First-principles data

SnO₂ (P42/mnm) with a substitutional phosphorus concentration of 1.1×10²¹ cm⁻³ (4.17% of the tin positions), periodically repeated neutral dopants, lattice constants fixed at the undoped r2SCAN values, no SOC / TASK on r2SCAN geometries (remark: not checked against measurements) / shift of the valence band edge on doping (aligned at the host's cores) 0.122 eV / spectral weight kept by the valence band edge 84 % / share of the valence band edge on P 0.0 % / shift of the conduction band edge on doping (aligned at the host's cores) -0.244 eV / spectral weight kept by the conduction band edge 96 % / share of the conduction band edge on P 2.8 %
NH₂/NH-terminated amorphous Si₃N₄ (4.3 NH₂/nm², 4.3 NH/nm²), reaction [C2H3O2]* + Ru(tmm)(CO)3 → [C2H3O2]Ru(tmm)(CO)2* + CO (Ru(tmm)(CO)3 = tricarbonyl(trimethylenemethane)ruthenium) at a full inhibitor layer of acetic acid (bound by AcOH + NH2* → C2H3O2* + NH3; 4.3 per nm²), less one molecule per cell,, surface cell area 1.16 nm² / ωB97M-V//r2SCAN+rVV10 (remark: not checked against measurements; an unconfirmed saddle; its edge-sharing tetrahedra may be unusually reactive; one patch of a glass that a learned potential made; the slab has a lower form) / transition-state energy (relative to the separated reactants) 0.88 eV / activation barrier (from the adsorbed state) 1.61 eV
EI fragmentation P(NH₂)₃ + e⁻ → [NH₂]⁺ + P(NH₂)₂ + 2e⁻ (gas phase) / PBE0-D3(BJ)//ωB97X-D3(BJ) (remark: not checked against measurements) / thermochemical threshold energy at 0 K 14.47 eV
non-crystalline Ga-Zn oxide of metal composition Ga:Zn = 1:1, Zn atom (bonded to 3 O; to 4 O without the defect; 2.50 Å from the defect) at an O vacancy (charge 0; the missing O was bonded to 1 Ga and 3 Zn; nearest metals Ga at 1.6 Å, Zn at 1.8 Å, Zn at 2.5 Å, Zn at 2.7 Å and Ga at 3.6 Å) / LAK on r2SCAN geometries (remark: such values missed their lab check; a learned potential made the glass) / quadrupole coupling C_Q of ⁶⁷Zn 46.8 MHz
surface dissociation step PF₃* + * → PF₂* + F* on Al/Rh-terminated RhAl(110) / rev-vdW-DF2 / P-F distance in the transition state (breaking bond) 2.62 Å / magnitude of the transition state's imaginary frequency (rigid slab) 116 cm-1 / net Bader charge on the adsorbate in the transition state -0.68 e / zero-point correction to the forward barrier -0.06 eV
thermal ALD, film: NbSi₂, starting surface: NbSi₂(101̄2), Si-terminated, pulse sequence: NbI₅, SiH₄, doses: 10 Pa for 2 s then 100 Pa for 10 s, with 5 s purges / a mean-field microkinetic model on rev-vdW-DF2 (worse than guessing on published processes) (remark: this model missed its lab check; saturation is unsure, as dense layers rebuild the surface; by-products leave only because the model's crowding weakens their binding; self-limited growth; the outcome rests on a by-product's vapour pressure, which is very unsure) / net Nb growth per cycle (100 °C) 2.2 atoms/nm² / net Si growth per cycle (100 °C) 4.4 atoms/nm²
single Cu atom on S-deficient freestanding monolayer 1T-HfS₂, one S atom removed from the top surface, adsorbed from above, 47-atom sheet supercell / HSE06+rVV10 on r2SCAN+rVV10 geometries (remark: the spin state depends on the k-mesh) / highest filled level relative to the vacuum (on the atom's side) -5.06 eV / lowest empty level relative to the vacuum (on the atom's side) -4.75 eV
2H-MoSe₂, point defect Pᵢ / HSE06 hybrid DFT / distance from the P atom to its nearest neighbour, Se (charge 0) 2.09 Å / distance from the P atom to its nearest neighbour, Se (charge -1) 2.05 Å
the gas-phase ion-pair formation e⁻ + Co(C2H4)2 → Co(C2H4)⁻ + C2H4⁺ + e⁻ / PBE0-D3(BJ)//ωB97X-D3(BJ) (remark: not checked against measurements; a ground state's spin is unsure) / thermochemical threshold energy at 0 K 11.54 eV
clean (111) surface of rhodium, F atom (bonded to Mo; F-Mo 1.87 Å) of intact adsorbed MoF6, surface coverage 1.01 nm⁻² / r2SCAN ΔSCF on r2SCAN+rVV10 geometries (remark: not checked against measurements) / initial-state part of the F 1s shift (relative to F bonded to Mo in gaseous MoF6, after adding the adsorbate-free surface's work function) -2.43 eV
bare TiN(100), reaction [C2H5O]* + Mo(PhEt)2 → [C2H5O]Mo(PhEt)* + PhEt (Mo(PhEt)2 = bis(ethylbenzene)molybdenum) at a full inhibitor layer of ethanol (bound by EtOH → C2H5O* + ½ H2; 6.7 per nm²), 1.78 nm² cell / optB88-vdW//r2SCAN+rVV10 (remark: not checked against measurements; a spectator ligand has slipped on or left its metal; other bonds change too) / reaction energy (from the separated reactants to the adsorbed products) 0.49 eV / reaction energy (from the separated reactants to the separated products) 1.15 eV
vapor-phase elimination of atomic Cl from Al(SiCl₃)Cl₂ to give Al(SiCl₃)Cl / CCSD(T)//ωB97X-D3(BJ) (remark: not checked against measurements) / bond dissociation energy at 0 K 4.96 eV
the aqueous cleavage of the Si-Si bond of SiH2(OH)-SiH2CH3 (a cluster model of carbon-doped silicon) by OH⁻, 3 further explicit waters, etchant at 1 mol/L, associative path / ωB97M-V/SMD//B3LYP-D4 (remark: this method missed its lab check) / gas-phase electronic part of the Gibbs energy barrier at 25 °C 16.0 kJ/mol / continuum solvation part of the Gibbs energy barrier at 25 °C 29.7 kJ/mol / zero-point part of the Gibbs energy barrier at 25 °C 3.2 kJ/mol / thermal enthalpy part of the Gibbs energy barrier at 25 °C -3.8 kJ/mol / entropic (-TΔS) part of the Gibbs energy barrier at 25 °C 9.8 kJ/mol
gas-phase DEA reaction NClBr + e⁻ → NCl⁻ + Br / ωB97M-V//ωB97X-D3(BJ) (remark: not checked against measurements) / thermochemical threshold energy at 0 K 0.68 eV
Si, Bi_Si-C_Si, trigonal C_3v center, charge q = +1 / r2SCAN meta-GGA / mean distance from C to 3 Si neighbours (for the defect's C, 64-site cell, one k-point) 1.989 Å / net spin moment 0 μB
the gas-phase dissociative electron attachment e⁻ + Te(NMe2)(OH) → Te(OH)⁻ + NMe2 / ωB97M-V//ωB97X-D3(BJ) (remark: not checked against measurements) / thermochemical threshold energy at 0 K 0.16 eV
solid Ba(C9H23N3)(C2H12B2N)2 (C9H23N3 has SMILES CN(C)CCN(C)CCN(C)C, C2H12B2N has SMILES [BH3-][N+]([BH3-])(C)C), molecular solid, P21/c, 4 f.u. per primitive cell / PBE0-D4//rev-vdW-DF2 (remark: the same calculation in rev-vdW-DF2 missed its lab check on differences between like compounds) / static sublimation energy (no vibrations) 130.6 kJ/mol / sublimation enthalpy at 298 K (estimated as the static energy minus 2RT) 125.7 kJ/mol / D4 dispersion part of the static sublimation energy 120.9 kJ/mol
α-Ga₂O₃, point defect Liᵢ, q = +1, defect density 1×10²⁰ cm⁻³, without phonon-carrier scattering, orientational average / HSE06 (partly with r2SCAN force constants) + T-matrix and Boltzmann transport (remark: the same calculation in r2SCAN missed its lab check on dopants that give free carriers; the defect's scattering is probably a little low) / lattice thermal conductivity at 300 K (free paths limited by boundaries to 20 nm) 5.36 W/(m K) / lattice thermal conductivity at 300 K (free paths limited by boundaries to 100 nm) 8.07 W/(m K) / lattice thermal conductivity at 300 K (free paths limited by boundaries to 1000 nm) 11.7 W/(m K)
bare AlN(10-10), etch step F2(g) → F (on 1 Al) + F (on 1 N) (F2 breaking its F-F bond), 0.93 nm² cell / HSE06-D3(BJ)//r2SCAN+rVV10 / computed gap of the thin slab with its surface states (before the step) 3.89 eV / highest occupied level of the slab (before the step, relative to vacuum) -6.34 eV / lowest unoccupied level of the slab (before the step, relative to vacuum) -2.45 eV / computed gap of the thin slab with its surface states (with the products adsorbed) 3.79 eV
N₂(a) → 2 N(a), NiAl(110), Al/Ni termination / harmonic transition-state theory on rev-vdW-DF2 (remark: this method missed its lab check on barriers) / log10 of the forward rate constant in s⁻¹ (200 °C) -7.8 / log10 of the forward rate constant in s⁻¹ (300 °C) -4.4 / log10 of the forward rate constant in s⁻¹ (400 °C) -2.0 / log10 of the backward rate constant in s⁻¹ (300 °C, per site at unit coverages) -9.4 / log10 of the reaction probability per collision from the gas (300 °C) -18.7
methylated a-SiO₂ slab modeling SiOCH, bearing 2.8 Si-CH₃ groups and 1.4 OH groups per nm², reaction Ru(dmbd)(CO)3 → Ru(dmbd)(CO)2* + CO (Ru(dmbd)(CO)3 = tricarbonyl(2,3-dimethylbutadiene)ruthenium) at a full inhibitor layer of bis(dimethylamino)dimethylsilane (bound by SiMe2(NMe2)2 + H* → SiC4H12N* + C2H7N; 0.7 per nm²), surface cell area 1.45 nm² / r2SCAN+rVV10 (remark: not checked against measurements; a spectator ligand has slipped on or left its metal; one patch of a glass that a learned potential made; the slab may have a lower form) / reaction energy (from the separated reactants to the separated products) 2.30 eV
NH on Ru(0001) with every fcc hollow filled by H, coverage 0.99 × 10¹⁴ cm⁻², molecular state / r2SCAN+rVV10 (remark: at best metastable, as a reacted form is lower in r2SCAN+rVV10; a bond of the surface opens) / deformation energy of the surface 1.05 eV / deformation energy of the adsorbate 0.02 eV / interaction energy of the deformed adsorbate and surface -4.95 eV / nonlocal dispersion term of the adsorption energy -0.15 eV / zero-point energy change on adsorption 0.20 eV / highest harmonic wavenumber of the adsorbate 3499 cm-1
the reaction CH3OH* → CH2OH* + H* on Mo(110) precovered with 2.7 CH2CHCH2 per nm², 1.12 nm² cell / harmonic transition-state theory on rev-vdW-DF2 (remark: this method missed its lab check on clean surfaces' barriers) / log10 of the forward rate constant in s⁻¹ (200 °C) 6.0 / log10 of the forward rate constant in s⁻¹ (300 °C) 7.2 / log10 of the forward rate constant in s⁻¹ (400 °C) 8.1 / log10 of the backward rate constant in s⁻¹ (300 °C, per site at unit coverages) 3.4
one added water molecule (whole or as two hydroxyls) in amorphous In-Ga oxide (In:Ga = 1:1), at a site beside a void where it rests at charge 0 as two hydroxyls, with O bonded to In at 2.15 Å, Ga at 2.19 Å, In at 2.34 Å, and O bonded to In at 2.21 Å, In at 2.29 Å, Fermi level at the conduction band minimum, against water vapour / HISS (remark: a learned potential made the glass; not checked against measurements, and a related check on crystals missed; without dispersion; one site in one model) / formation energy (charge 0) -1.15 eV